First-principles data

BaMgCu2(11-20) slab in R-3m, d_slab = 4.5 Å by PBEsol (remark: doubtful) -> electronic density of states near the Fermi level (within about 0.2 eV) 0.392 states/eV per atom
CsHgBiF6(11-20) slab in P312, d_slab = 12.5 Å by HSE12+SOC (remark: doubtful: it includes the strain energy of another functional's geometry) -> surface formation energy 0.10 J/m2
Cs2ZrO3 in Cmcm by LDA -> calculated maximum bandgap in the neighbourhood of the Fermi energy 3.871 eV, calculated HOMO-LUMO gap 3.871 eV
chalcopyrite ZnGeSb2 in I-42d by HSE06 -> calculated maximum bandgap in the neighbourhood of the Fermi energy 0.498 eV, calculated HOMO-LUMO gap 0.498 eV
Cd3Hg9S10Se2 in Pm by Stillinger-Weber (force field) -> volume 25.5 Å³ per atom
AuGaSe2 in P42/m by HSE06 -> calculated lowest direct bandgap 3.797 eV
V3Fe in Pm-3n, manganese substituting for iron (Mn_Fe), sublattice concentration 1/8 by LDA -> electronic density of states near the Fermi level (within about 0.4 eV) 0.909 states/eV per atom
CsK2HSe2O8 in Cm by vdW-DF-cx -> m_e* 0.71 m0
ScIn6GaN8 in C2/m, neutral native nitrogen interstitial (N_i), 32-atom cell, μ_i = μ_i(pure element) by r2SCAN+D3(BJ)-ATM (remark: doubtful: it includes the strain energy of another functional's geometry) -> formation energy E_f 2.33 eV
Ba2F2BrI in P4mm, neutral H interstitial, 24-atom cell by LDA -> calculated HOMO-LUMO gap 1.007 eV
Mg4PtCu(100) slab in I422, d_slab = 9.6 Å by optB88-vdW -> work function φ 3.55 eV
HoOH(110) slab in F-43m, d_slab = 9.2 Å by PBEsol -> ionization potential 3.89 eV
L12 Fe3Ni(111) slab, d_slab = 8.0 Å by r2SCAN -> electronic density of states near the Fermi level (within about 0.2 eV) 0.956 states/eV per atom, electron spin polarization in an energy window around E_F -77.84 %, largest local spin magnetic moment μ_spin 2.931 μB
Ca4AgAu2Bi in R-3m by vdW-DF-cx -> volume 25.2 Å³ per atom
CdS(11-20) slab in R3m, d_slab = 8.2 Å by r2SCAN+D3(BJ) -> ionization potential 6.34 eV; vs observed: CdS (P63mc): ionisation energy = 7.21 eV
Sc4GeTe4(110) slab in C2/m, d_slab = 7.6 Å by HSE06 -> calculated energy band gap 1.08 eV